Computed values

- Al4SnSiTe2 (space group I-4, No. 82): LDA bulk modulus B0 53 GPa
- HfAu2Ga (space group P4/mmm, No. 123): HSE06 computed energy band gap 0.00 eV
- BaHfBi2 (space group R-3m), +2% biaxial strain in the (0001) plane: PBEsol computed energy band gap 0.00 eV
- AlSCl (space group P3m1): r2SCAN+D3(BJ) volume per atom 23.2 Å³/atom
- Sc2CS (space group I-42d, No. 122): PBEsol (remark: doubtful: the cell is unstable against strain in DFT) elastic stiffness c11 248.7 GPa, elastic stiffness c12 77.34 GPa, elastic stiffness c13 52.91 GPa, elastic stiffness c33 68.19 GPa, elastic stiffness c44 14.58 GPa
- IrNiCu (space group P3m1): r²SCAN lowest ω_opt(Γ) (< 0 if imaginary) 101.7 1/cm
- CaCu2SiS4 (space group I-42m, No. 121), +0.8% [100] uniaxial strain: HSE06 computed lowest direct bandgap 3.285 eV, strain energy 0.187 meV per atom, uniaxial tensile stress (negative in compression) 0.380 GPa
- SrPtGe3 (space group I4mm, No. 107), pressure: 5 GPa: HSE06 volume per atom 19.5 Å³/atom
- Mg5NbO6 (space group C2/m, No. 12): HISS (remark: doubtful: a missing or small moment may come from starting with too little spin, or none) density of states within about 0.4 eV of the Fermi energy 0.200 states/eV per atom
- Ca3La3Al2GaSi3 (space group C2, No. 5): PBEsol volume per atom 25.6 Å³/atom
- TaV5Se4 (space group Cmmm, No. 65): r2SCAN+rVV10 volume per atom 16.9 Å³/atom
- Bi4S4I3Cl (space group P3m1, No. 156): SOGGA mean high-frequency relative permittivity 8.637, isotropically averaged refractive index n(λ → ∞) 2.939
- BeHgS2 (space group Pmc21, No. 26): AM05 harmonic average of the effective mass of holes over crystal directions 0.465 m0
- B11 TiAu (space group P4/nmm): r²SCAN heat of formation -0.48 eV per atom
- Al3AsSb2 (space group Imm2, No. 44), pressure: 3 GPa: r²SCAN (remark: without LO-TO splitting) highest Γ-point phonon frequency 367 1/cm
- Cu2Ga4As2Se3S (space group C2, No. 5): r2SCAN+D3(BJ) heat of formation -0.54 eV per atom